DFT results

Ti3Fe3Ir3Ga2Ge (space group Imm2)
functional: r²SCAN
G: 98 GPa
Young's modulus: 253 GPa

Mn4Zn4Ga (space group I4/mmm)
functional: r²SCAN
G: 53 GPa
Young's modulus: 133 GPa

LiSr3OsO6 (space group C2/c)
functional: r²SCAN
G: 36 GPa
Young's modulus: 96 GPa

Ti3C (space group P63/mmc)
functional: r²SCAN
G: 75 GPa
Young's modulus: 189 GPa

CuMgZnInSe4 (space group I-4)
functional: r2SCAN+rVV10
G: 22 GPa
Young's modulus: 59 GPa

Co2Pd (space group P-3m1)
functional: r²SCAN
G: 87 GPa
Young's modulus: 228 GPa

Pt2Sn (space group I4/mmm)
functional: r2SCAN+rVV10
G: 41.9 GPa
Young's modulus: 117 GPa

Zr3N (space group Pnma)
functional: r²SCAN
G: 68 GPa
Young's modulus: 174 GPa

Rb2TlGaS4 (space group I-42m)
functional: r²SCAN
G: 15 GPa
Young's modulus: 37 GPa

Ag2BiSnO6 (space group C2)
functional: r²SCAN
G: 25 GPa
Young's modulus: 65 GPa

BaGe2P2 (space group P42mc)
functional: r²SCAN
G: 35 GPa
Young's modulus: 86 GPa

Ag5Fe3F14 (space group R-3m)
functional: r²SCAN
G: 23 GPa
Young's modulus: 61 GPa

BaGd2PdO5 (space group P4/mbm)
functional: r²SCAN
G: 65 GPa
Young's modulus: 170 GPa

K3OsNb2O9 (space group P-3m1)
functional: r²SCAN
G: 124 GPa
Young's modulus: 309 GPa

Li2MnVO4F (space group Pnma)
functional: r2SCAN+U
G: 37 GPa
Young's modulus: 94 GPa

Na2HgGe (space group Cmcm)
functional: r2SCAN+rVV10
G: 15 GPa
Young's modulus: 39 GPa

YPtGe (space group Imm2)
functional: r²SCAN
G: 49 GPa
Young's modulus: 129 GPa

MgThN2 (space group R-3m)
functional: r²SCAN
G: 45 GPa
Young's modulus: 120 GPa

NiPd (space group P4/nmm)
functional: r²SCAN
G: 72 GPa
Young's modulus: 193 GPa

VFe2Ir (space group P4/mmm)
functional: r²SCAN
G: 71 GPa
Young's modulus: 190 GPa

D03 Fe3Ni
functional: r²SCAN
G: 91 GPa
Young's modulus: 235 GPa

RbFe3V2O10 (space group R3)
functional: r2SCAN+U
G: 27 GPa
Young's modulus: 73 GPa

Fe5Ta3O15 (space group C2/c)
functional: r²SCAN
G: 48 GPa
Young's modulus: 129 GPa

MnReN2 (space group R3m)
functional: r²SCAN
G: 95 GPa
Young's modulus: 252 GPa